[r2SCAN with HSE06's shift] amorphous Si74B19Al7 oxynitride with 5% N (remark: a learned potential made the glass): computed Tauc bandgap E_g = 7.00 eV, n (λ = 633 nm) = 1.489
[r2SCAN with HSE06's shift] melt-quenched amorphous Ta–Bi–Ti–O (16.3 at.% Ta, 12.4 at.% Bi, 3.9 at.% Ti and 67.3 at.% O) (remark: a learned potential made the glass): computed Tauc bandgap E_g = 4.12 eV, n (λ = 633 nm) = 2.246
[r2SCAN with HSE06's shift] melt-quenched amorphous AsSbTeS (atomic ratio As:Sb:Te:S = 15:30:31:24) (remark: a learned potential made the glass; this method failed a lab check: Tauc gap, between like materials): computed Tauc bandgap E_g = 0.837 eV
[r2SCAN with HSE06's shift] melt-quenched amorphous GeSeS (atomic ratio Ge:Se:S = 35:26:39) (remark: a learned potential made the glass; this method failed a lab check: Tauc gap, between like materials): computed Tauc bandgap E_g = 1.80 eV
[r2SCAN with HSE06's shift] melt-quenched amorphous Si–B–O–N (26.4 at.% Si, 14.2 at.% B, 29.7 at.% O and 29.7 at.% N) (remark: a learned potential made the glass): computed Tauc bandgap E_g = 4.97 eV, n (λ = 633 nm) = 1.718
[r2SCAN with HSE06's shift] melt-quenched amorphous GeSiTeSe (atomic ratio Ge:Si:Te:Se = 11:6:55:28) (remark: a learned potential made the glass; this method failed a lab check: Tauc gap, between like materials): computed Tauc bandgap E_g = 0.738 eV
[r2SCAN with HSE06's shift] amorphous Ge20Sn5Se75 (remark: a learned potential made the glass; this method failed a lab check: Tauc gap, between like materials): computed Tauc bandgap E_g = 1.68 eV
[r2SCAN with HSE06's shift] melt-quenched amorphous Ge2Sb5S3 (remark: a learned potential made the glass; this method failed a lab check: Tauc gap, between like materials): computed Tauc bandgap E_g = 0.271 eV
[r2SCAN with HSE06's shift] melt-quenched amorphous Si–Al–O–N (25.2 at.% Si, 11.3 at.% Al, 55.9 at.% O and 7.6 at.% N) (remark: a learned potential made the glass): computed Tauc bandgap E_g = 6.04 eV, n (λ = 633 nm) = 1.578
[r2SCAN with HSE06's shift] melt-quenched amorphous Ge–Sn–Zn–W–O (10.2 at.% Ge, 8.5 at.% Sn, 8.5 at.% Zn, 6.8 at.% W and 66.1 at.% O) (remark: a learned potential made the glass): computed Tauc bandgap E_g = 3.68 eV, n (λ = 633 nm) = 1.912
[r2SCAN with HSE06's shift] melt-quenched amorphous Si–Y–P–O (23.1 at.% Si, 5.7 at.% Y, 4.7 at.% P and 66.5 at.% O) (remark: a learned potential made the glass): computed Tauc bandgap E_g = 6.85 eV, n (λ = 633 nm) = 1.558
[r2SCAN with HSE06's shift] melt-quenched amorphous La–Si–O (34.4 at.% La, 4.7 at.% Si and 60.9 at.% O) (remark: a learned potential made the glass): computed Tauc bandgap E_g = 5.15 eV, n (λ = 633 nm) = 2.034
[r2SCAN with HSE06's shift] melt-quenched amorphous Zn–Si–W–O (31.1 at.% Zn, 5.9 at.% Si, 5 at.% W and 58 at.% O) (remark: a learned potential made the glass): computed Tauc bandgap E_g = 3.78 eV, n (λ = 633 nm) = 1.932
[r2SCAN with HSE06's shift] melt-quenched amorphous Si–B–Ca–O (19.3 at.% Si, 10.2 at.% B, 8.3 at.% Ca and 62.2 at.% O) (remark: a learned potential made the glass): computed Tauc bandgap E_g = 6.88 eV, n (λ = 633 nm) = 1.553
[r2SCAN with HSE06's shift] melt-quenched amorphous Al–Si–O–N (20.4 at.% Al, 20.4 at.% Si, 34.9 at.% O and 24.3 at.% N) (remark: a learned potential made the glass): computed Tauc bandgap E_g = 5.01 eV, n (λ = 633 nm) = 1.801
[r2SCAN with HSE06's shift] melt-quenched amorphous Ta–La–Nb–O (15.5 at.% Ta, 8.7 at.% La, 6.8 at.% Nb and 68.9 at.% O) (remark: a learned potential made the glass): computed Tauc bandgap E_g = 4.61 eV, n (λ = 633 nm) = 2.101
[r2SCAN with HSE06's shift] melt-quenched amorphous La–Ta–Hf–O (26.8 at.% La, 6.3 at.% Ta, 3.7 at.% Hf and 63.2 at.% O) (remark: a learned potential made the glass): computed Tauc bandgap E_g = 5.16 eV, n (λ = 633 nm) = 2.092
[r2SCAN with HSE06's shift] melt-quenched amorphous La–Nb–O (22 at.% La, 12.9 at.% Nb and 65.2 at.% O) (remark: a learned potential made the glass): computed Tauc bandgap E_g = 4.75 eV, n (λ = 633 nm) = 2.091
[r2SCAN with HSE06's shift] melt-quenched amorphous GaInSe (atomic ratio Ga:In:Se = 25:15:60) (remark: a learned potential made the glass; this method failed a lab check: Tauc gap, between like materials): computed Tauc bandgap E_g = 1.72 eV
[r2SCAN with HSE06's shift] melt-quenched amorphous Si–Y–Al–O (19.2 at.% Si, 9 at.% Y, 8 at.% Al and 63.8 at.% O) (remark: a learned potential made the glass): computed Tauc bandgap E_g = 6.39 eV, n (λ = 633 nm) = 1.664
[r2SCAN with HSE06's shift] amorphous Si79Zr12Al9 oxynitride with 48% N (remark: a learned potential made the glass): computed Tauc bandgap E_g = 4.02 eV, n (λ = 633 nm) = 1.886
[r2SCAN with HSE06's shift] melt-quenched amorphous Ti–Bi–O (23.9 at.% Ti, 11.3 at.% Bi and 64.8 at.% O) (remark: a learned potential made the glass): computed Tauc bandgap E_g = 3.75 eV, n (λ = 633 nm) = 2.414
[r2SCAN with HSE06's shift] melt-quenched amorphous Ta–La–O (22.6 at.% Ta, 8.4 at.% La and 69 at.% O) (remark: a learned potential made the glass): computed Tauc bandgap E_g = 4.77 eV, n (λ = 633 nm) = 2.039
[r2SCAN with HSE06's shift] melt-quenched amorphous Al–B–Mg–Zr–O–N (14.8 at.% Al, 12.7 at.% B, 7 at.% Mg, 6.6 at.% Zr, 54.3 at.% O and 4.7 at.% N) (remark: a learned potential made the glass): computed Tauc bandgap E_g = 5.04 eV, n (λ = 633 nm) = 1.760